Task: estimate the SevenNet-l3i5 (machine-learned potential) result for the (100) facet of orthorhombic nickel germanide (thickness t = 10.8 Å).
Answer: E$_{surf}$ 1.3 J/m^2

Task: estimate the EAM (force field) result for the (110) facet of NiPtCo (I4mm) (thickness t = 5.6 Å).
Answer: E$_{surf}$ 2.4 J/m^2

Task: estimate the PET-OMat-S (machine-learned potential) result for the (100) facet of NbGeSb (P4/nmm) (thickness t = 7.4 Å).
Answer: E$_{surf}$ 1.4 J/m^2

Task: estimate the optB88-vdW result for the (110) facet of alpha-chromium (thickness t = 4.0 Å) (remark: doubtful: it includes the strain energy of another functional's geometry).
Answer: E$_{surf}$ 3.3 J/m^2
Measurements on Cr (bcc, Im-3m) find a mean surface energy of 2.32 J/m² (value for 0 K).

Task: estimate the GGA-PBE result for the (110) facet of ordered Cs$_{0.5}$K$_{0.5}$F (P4/mmm) (thickness t = 11.7 Å).
Answer: E$_{surf}$ 0.1 J/m^2

Task: estimate the PET-OMAD-S (machine-learned potential) result for the (11-20) facet of ordered Rb$_{0.5}$K$_{0.5}$H (R-3m) (thickness t = 4.1 Å).
Answer: E$_{surf}$ 0.2 J/m^2

Q: What does GGA-PBEsol give for the (010) surface of TiAl2 (Cmmm) (6.0 Å film)?
A: The E$_{surf}$ is 1.7 J/m^2.

Task: estimate the GGA-PBEsol result for the (110) facet of B2 potassium chloride (Pm-3m) (thickness t = 16.3 Å) (remark: doubtful: it includes the strain energy of another functional's geometry).
Answer: E$_{surf}$ 0.2 J/m^2
In experiments on KCl (Fm-3m), the surface energy is 0.11 J/m² (298 K).

Q: What does GGA-PBE give for the (100) surface of C54 TiGe2 (Fddd) (6.3 Å film)?
A: The E$_{surf}$ is 1.5 J/m^2.

Task: estimate the PET-MAD-S 1.6 (machine-learned potential) result for the (010) facet of ordered W$_{0.5}$Mo$_{0.5}$ (Cmmm) (thickness t = 4.5 Å).
Answer: E$_{surf}$ 3.1 J/m^2

Q: What does GGA-PBEsol give for the (10-10) facet of zirconium nitride (ZrN) (P6$_{3}$/mmc) (thickness t = 8.2 Å)?
A: The E$_{surf}$ is 2.4 J/m^2.

Q: What does SevenNet-0 (machine-learned potential) give for the (11-20) surface of CdZnO2 (P3m1) (13.5 Å film)?
A: The E$_{surf}$ is 0.5 J/m^2.